Computed values

We ran DD-r2SCAN on B_Si-Ge_Si in low quartz (silicon dioxide) (total magnetic moment 1 μB for q = -2 and 0 μB for q = -3, metastable configuration at q = -2) (remark: it has rearranged away from the named sites; one charge is never the lowest (negative U); the pair isn't bound at some charges; an unsure charge correction; such values missed their lab check) and found that its vertical photoluminescence energy for electron capture at charge -2 is 1.84 eV, its vertical optical ionization energy, electron to the conduction band, initial charge state -3 is 4.91 eV, its vertical photoluminescence energy for hole capture at charge -3 is 5.67 eV and its vertical optical ionization energy, hole to the valence band, initial charge state -2 is 8.74 eV.